First-principles data

| Formula | Symmetry | Case | Theory | Remark | Result |
|---|---|---|---|---|---|
| Pt1 S6 Se2 | C2/m, #12 | - | HSE12s | - | theoretical energy band gap 1.3 eV |
| La2 Mg1 Sr1 | Fm-3m, #225 | - | PBEsol | - | density of states within about 0.2 eV of the Fermi energy 1.030 states/eV per atom; average vF 3.268 10⁵ m/s; Hill shear modulus 12.59 GPa; aggregate Young's modulus Y (VRH) 32.73 GPa; C11 31.44 GPa; C12 25.11 GPa |
| Sc5Ga3N8 | R-3m | on the lattice of Sc5Al3N8 | r2SCAN0 | - | theoretical energy band gap 2.9 eV |
| Heusler Co2MnGa | Fm-3m, #225 | +2% biaxial strain in the (111) plane, other dimensions held | HSE06 | doubtful | wavenumber of the lowest-lying optical phonon at the Brillouin zone centre (negative if imaginary) 160.2 cm⁻¹ |
| Ba2 Ge1 O6 Zr1 | P4/mmm, #123 | on the lattice of Ba2ZrSnO6 | HSE06 | - | theoretical energy band gap 2.7 eV |
| AlBAs2 | P-4m2 | -3% biaxial strain in the (100) plane | PBEsol | - | E_strained − E_unstrained 23.00 meV per atom; mean in-plane normal stress in the tension-positive convention -6.675 GPa |
| Cd4Se3S | P-43m | - | vdW-DF2 | - | atomic volume 31 Å³ per atom |
| Mg2Si | P-62m | - | PBEsol | - | resistivity ρ at 300 K 36 micro-ohm cm |